{"compound": "AlN (aluminium nitride)", "system": "Ga-Zn pair (Ga_Al–Zn_Al), charge +1, spin 1, about Cs symmetry, nucleus: N with 3 Al at 1.87 to 1.91 Å and 1 Zn at 1.93 Å, 3.27 Å from the atom with the most spin, mean of 2 alike", "method": "PBEsol on HSE06 geometries", "isotropic hyperfine parameter A_iso of ¹⁴N [MHz]": 1.29, "¹⁴N anisotropic hyperfine constant b (A∥ = a + 2b) [MHz]": 2.61, "¹⁴N nuclear quadrupole coupling constant [MHz]": 1.26, "N↑ − N↓ in the atom's Voronoi cell [electrons]": 0.153}
{"compound": "GaN (gallium mononitride)", "system": "Sc-vacancy pair (Sc_Ga–Va_Ga), charge 0, spin 3/2, about Cs symmetry, nucleus: N with 3 Ga at 1.94 to 1.95 Å, 3.61 Å from the atom with the most spin", "method": "DD-PBE0 on HSE06 geometries", "isotropic hyperfine parameter A_iso of ¹⁴N [MHz]": 10.9, "¹⁴N anisotropic hyperfine constant b (A∥ = a + 2b) [MHz]": 12.0, "¹⁴N nuclear quadrupole coupling constant [MHz]": 3.72, "N↑ − N↓ in the atom's Voronoi cell [electrons]": 0.786}
{"compound": "h-boron nitride", "space_group": "P63/mmc", "system": "antisite N on the B sublattice (N_B), at the measured lattice, charge +1, spin 1/2, about D3h symmetry, nucleus: N with 3 N at 1.38 Å, part of the defect and with the most spin", "method": "DD-PBE0 on HSE06 geometries", "isotropic hyperfine parameter A_iso of ¹⁴N [MHz]": 39.2, "¹⁴N anisotropic hyperfine constant b (A∥ = a + 2b) [MHz]": 32.9, "¹⁴N nuclear quadrupole coupling constant [MHz]": -5.87, "N↑ − N↓ in the atom's Voronoi cell [electrons]": 0.474}